First-principles data

Formula & Space group & Functional & Shear modulus [GPa] & Young's modulus [GPa] \\
\hline
Ca$_7$Cu$_8$NiO$_{16}$ & Amm2 & r²SCAN+U & 45 & 121 \\